aqueous conversion of [Y(C2O4)2(H2O)4]⁻ (dodecahedral, singlet, ligand bound by 4 carboxyl O) to [Y(C2O4)2(H2O)3]⁻ (pentagonal bipyramidal, singlet, ligand bound by 4 carboxyl O), balanced by liquid water; ligand, in any protonation state: oxalate; r2SCAN-D4/SMD//B3LYP-D4 with no outer waters (remark: not checked against measurements); standard Gibbs energy change (ΔG°, 25 °C) 8.9 kJ mol⁻¹